VS2 (space group P-3m1) was studied in PBE+D3(BJ), where its density of states within about 0.2 eV of the Fermi level equals 0.681 states/eV per atom, its mean Fermi velocity equals 3.418 10⁵ m/s, its Drude plasma energy (mean over directions) equals 3.929 eV, its Drude plasma energy (in the basal plane) equals 4.413 eV, its Drude plasma energy (along c) equals 2.715 eV and its resistivity times mean free path, ρλ (mean over directions) equals 12.19 10⁻¹⁶ Ω m².
Within LAK, SrPbNb2O6 (space group P4/mmm) (+3% biaxial strain in the (001) plane) is found to have a density of states within about 0.2 eV of the Fermi level of 0.330 states/eV per atom.
Within r²SCAN, RuN (space group F-43m) is found to have a density of states within about 0.2 eV of the Fermi level of 0.546 states/eV per atom and a mean Fermi velocity of 4.948 10⁵ m/s.
Within PBE, NiSe (space group P63mc) is found to have a density of states within about 0.2 eV of the Fermi level of 1.149 states/eV per atom and a mean Fermi velocity of 3.304 10⁵ m/s.
Ti2PBr (space group P-6m2) (+2% biaxial strain in the (0001) plane, other dimensions held) was studied in LDA, where its density of states within about 0.2 eV of the Fermi level equals 0.817 states/eV per atom and its mean Fermi velocity equals 1.928 10⁵ m/s.
Within LAK, CuTaS3 (space group Amm2) (on the lattice of NaTaS3) is found to have a density of states within about 0.2 eV of the Fermi level of 0.121 states/eV per atom.
Ba2PSbS6 (space group Fm-3m) was studied in PBE, where its density of states within about 0.2 eV of the Fermi level equals 0.430 states/eV per atom.
A sheet of TiReS2Se2 was studied in LDA, where its density of states within about 0.2 eV of the Fermi level equals 0.341 states/eV per atom.
PtCdSeTe (space group P4/mmm) was studied in r²SCAN, where its density of states within about 0.2 eV of the Fermi level equals 0.321 states/eV per atom and its mean Fermi velocity equals 9.929 10⁵ m/s.
Within PBE, NbAsI (space group Cm) is found to have a density of states within about 0.2 eV of the Fermi level of 0.561 states/eV per atom.
Hf2SeS (space group Imm2) was studied in r²SCAN, where its density of states within about 0.2 eV of the Fermi level equals 0.063 states/eV per atom.
Within r²SCAN, B2 MgAg (+3% uniaxial strain along [110]) is found to have a density of states within about 0.2 eV of the Fermi level of 0.264 states/eV per atom, a mean Fermi velocity of 13.18 10⁵ m/s, an energy relative to the unstrained cell of 3.725 meV/atom and a uniaxial stress, positive in tension of 2.816 GPa.